Compound & Case & Functional & Remark & Core-level Hf 4f7/2 binding-energy shift (relative to the substrate's own line) [eV] \\
\hline
bare, unpassivated (001) surface of the monoclinic polymorph of HfO2 & surface Hf atom (bonded to 4 O, and to 2 O of the adsorbate; 0.8 Å below the adsorbate-free surface's top heavy atom) beside intact adsorbed Mo(CO)6, adsorbate coverage of 0.95 per nm² & PBEsol ΔSCF on r2SCAN+rVV10 geometries & its lab check passed, but had no case like this; the surface is metastable, as it has a lower form; a bond of the surface opens; less sure, as electrons probably drifted into a level that the hole pulls down; less sure for a transition metal in a compound & 0.16 \\